DFT results

compound; space group; functional; Coulomb parameter μ
Ga4Se3S2; C2/m; a calculation of the electrons' pair interaction (RPA screening on LDA's bands); 0.16
Y2Sc3Rh2; #12; a calculation of the electrons' pair interaction (RPA screening on LDA's bands); 0.45
HfNi3Ge2; #12; a calculation of the electrons' pair interaction (RPA screening on LDA's bands); 0.31
Sc3Co2Ge3; #63; a calculation of the electrons' pair interaction (RPA screening on LDA's bands); 0.34
rock-salt vanadium carbide; #225; a calculation of the electrons' pair interaction (RPA screening on LDA's bands); 0.32
Ta4CoC2; #63; a calculation of the electrons' pair interaction (RPA screening on LDA's bands); 0.34
Nb2Ni5; Ibam; a calculation of the electrons' pair interaction (RPA screening on LDA's bands); 0.37
TaVB4; P6/mmm; a calculation of the electrons' pair interaction (RPA screening on LDA's bands); 0.32